Relaxed structures from a DFT study of Ti(CH3)Cl adsorbed on Si/Ti-terminated Ti5Si3(0001)

They can include metastable forms and reference structures, such as a clean host or a free molecule. Learned potentials proposed many of the starting structures, and made any amorphous part.

A slab (CClH3Si36Ti55, net moment 2.3 μB), relaxed in rev-vdW-DF2 with the first 48 atoms held:
96
Lattice="12.894 0 0 -6.447 11.1665 0 0 0 25" pbc="T T F"
Si 6.447 0.807 6
Si 2.525 1.458 6
Si 10.369 1.458 6
Ti 0 1.858 6
Ti 4.838 2.793 6
Ti 8.056 2.793 6
Si 0 4.529 6
Si 3.922 5.18 6
Si 8.972 5.18 6
Ti 6.447 5.58 6
Ti -1.609 6.515 6
Ti 1.609 6.515 6
Si 6.447 8.251 6
Si -2.525 8.902 6
Si 2.525 8.902 6
Ti 0 9.303 6
Ti -4.838 10.237 6
Ti 4.838 10.237 6
Ti 4.298 0 7.276
Ti 8.596 0 7.276
Ti -2.149 3.722 7.276
Ti 2.149 3.722 7.276
Ti -4.298 7.444 7.276
Ti 4.298 7.444 7.276
Ti 1.609 0.929 8.552
Ti 11.285 0.929 8.552
Ti 6.447 1.864 8.552
Si 3.922 2.264 8.552
Si 8.972 2.264 8.552
Si 0 2.915 8.552
Ti 4.838 4.651 8.552
Ti 8.056 4.651 8.552
Ti 0 5.586 8.552
Si -2.525 5.987 8.552
Si 2.525 5.987 8.552
Si 6.447 6.637 8.552
Ti -1.609 8.373 8.552
Ti 1.609 8.373 8.552
Ti 6.447 9.308 8.552
Si -3.922 9.709 8.552
Si 3.922 9.709 8.552
Si 0 10.36 8.552
Ti 4.298 0 9.829
Ti 8.596 0 9.829
Ti -2.149 3.722 9.829
Ti 2.149 3.722 9.829
Ti -4.298 7.444 9.829
Ti 4.298 7.444 9.829
Si 6.453 0.774 11.082
Si 10.342 1.474 11.095
Ti 0.003 1.828 11.079
Ti 4.886 2.818 11.058
Ti 8.039 2.806 11.068
Si -0.014 4.493 11.088
Si 3.915 5.209 11.123
Si 9.003 5.197 11.089
Ti 6.463 5.551 11.071
Ti -1.584 6.53 11.079
Ti 1.576 6.529 11.089
Si 6.44 8.212 11.099
Si -2.56 8.916 11.093
Si 2.546 8.918 11.091
Ti -0.005 9.273 11.085
Ti -4.875 10.245 11.078
Ti 4.856 10.248 11.073
Si 2.563 1.463 11.157
Ti 2.167 3.747 12.408
Ti 8.589 0.001 12.54
Ti 10.732 3.735 12.533
Ti 8.587 7.438 12.539
Ti 4.276 7.451 12.543
Ti -2.124 11.134 12.524
Ti 6.478 1.896 13.436
Ti 11.326 0.918 13.451
Si 3.963 2.273 13.54
Ti 8.037 4.637 13.452
Ti -0.017 5.581 13.476
Ti -1.617 8.386 13.473
Ti 1.604 8.396 13.468
Ti 6.447 9.321 13.466
Si 0.007 2.944 13.607
Si 6.433 6.608 13.648
Ti 1.657 0.953 13.68
Si 8.965 2.275 13.662
Ti 4.747 4.673 13.669
Si -2.507 6.009 13.673
Si 2.449 6.018 13.668
Si -3.945 9.72 13.665
Si 3.95 9.735 13.672
Si 0.004 10.334 13.696
Ti 2.365 3.65 15.005
H 5.043 5.16 15.826
C 4.054 4.656 15.937
Cl 1.846 1.567 16.094
H 3.432 5.403 16.471
H 4.241 3.789 16.603

A slab (CClH3Si36Ti55, net moment 2.2 μB), relaxed in rev-vdW-DF2 with the first 48 atoms held:
96
Lattice="12.894 0 0 -6.447 11.1665 0 0 0 25" pbc="T T F"
Si 6.447 0.807 6
Si 2.525 1.458 6
Si 10.369 1.458 6
Ti 0 1.858 6
Ti 4.838 2.793 6
Ti 8.056 2.793 6
Si 0 4.529 6
Si 3.922 5.18 6
Si 8.972 5.18 6
Ti 6.447 5.58 6
Ti -1.609 6.515 6
Ti 1.609 6.515 6
Si 6.447 8.251 6
Si -2.525 8.902 6
Si 2.525 8.902 6
Ti 0 9.303 6
Ti -4.838 10.237 6
Ti 4.838 10.237 6
Ti 4.298 0 7.276
Ti 8.596 0 7.276
Ti -2.149 3.722 7.276
Ti 2.149 3.722 7.276
Ti -4.298 7.444 7.276
Ti 4.298 7.444 7.276
Ti 1.609 0.929 8.552
Ti 11.285 0.929 8.552
Ti 6.447 1.864 8.552
Si 3.922 2.264 8.552
Si 8.972 2.264 8.552
Si 0 2.915 8.552
Ti 4.838 4.651 8.552
Ti 8.056 4.651 8.552
Ti 0 5.586 8.552
Si -2.525 5.987 8.552
Si 2.525 5.987 8.552
Si 6.447 6.637 8.552
Ti -1.609 8.373 8.552
Ti 1.609 8.373 8.552
Ti 6.447 9.308 8.552
Si -3.922 9.709 8.552
Si 3.922 9.709 8.552
Si 0 10.36 8.552
Ti 4.298 0 9.829
Ti 8.596 0 9.829
Ti -2.149 3.722 9.829
Ti 2.149 3.722 9.829
Ti -4.298 7.444 9.829
Ti 4.298 7.444 9.829
Si 6.452 0.77 11.094
Si 2.55 1.479 11.083
Si 10.337 1.477 11.09
Ti -0.003 1.837 11.069
Ti 4.866 2.803 11.085
Ti 8.03 2.808 11.078
Si -0.001 4.498 11.095
Si 3.897 5.191 11.092
Si 9.01 5.186 11.088
Ti 6.452 5.546 11.09
Ti -1.585 6.534 11.08
Ti 1.591 6.526 11.071
Si 6.425 8.232 11.122
Si 2.562 8.916 11.099
Ti 0.012 9.266 11.079
Ti -4.883 10.267 11.056
Ti 4.854 10.266 11.07
Si -2.55 8.933 11.157
Ti 8.565 7.447 12.408
Ti 4.315 0.037 12.524
Ti 2.15 3.716 12.54
Ti 10.742 3.706 12.533
Ti 4.305 7.422 12.542
Ti 2.158 11.161 12.539
Ti 1.567 0.94 13.437
Ti 11.306 0.919 13.453
Ti 6.441 1.851 13.473
Ti 4.823 4.635 13.468
Ti 8.069 4.639 13.477
Ti -0.01 5.629 13.45
Ti 1.596 8.365 13.466
Si -3.95 9.74 13.539
Si -2.554 5.979 13.607
Si 3.954 9.711 13.646
Si 3.942 2.281 13.694
Si 8.944 2.268 13.671
Si -0.006 2.904 13.665
Si 2.49 5.997 13.67
Si 6.458 6.557 13.669
Ti -1.654 8.403 13.68
Ti 6.473 9.223 13.668
Si 0.001 10.334 13.666
Ti -4.343 7.67 15.005
H 5.916 9.257 15.825
C 6.837 8.636 15.937
Cl -2.279 8.259 16.094
H 6.487 7.729 16.472
H 7.504 9.221 16.604
